Computed values

GaI3, sheet / PBE / electron affinity 4.78 eV
ZrSSe, two-dimensional (2D) nanosheet, biaxial in-plane strain ε = -1.5% / PBEsol / electron affinity 5.27 eV
Bi2Sb2S3Te2Se, two-dimensional (2D) nanosheet / PBEsol (remark: doubtful) / electron affinity 4.38 eV
Pt3SSe5, two-dimensional (2D) nanosheet / PBE (remark: doubtful) / electron affinity 4.16 eV
In2SeS, two-dimensional (2D) nanosheet, biaxial in-plane strain ε = -1.2% / HSE06@PBE (remark: doubtful) / electron affinity 4.21 eV
HfZrN2Br2, two-dimensional (2D) nanosheet, +3% in-plane uniaxial strain perpendicular to the shortest lattice vector / LDA / electron affinity 4.70 eV
WSeTe, two-dimensional (2D) nanosheet / HSE06 (remark: doubtful) / electron affinity 3.92 eV
Ge2SSe, two-dimensional (2D) nanosheet, biaxial in-plane strain ε = +1% / optB88-vdW / electron affinity 3.43 eV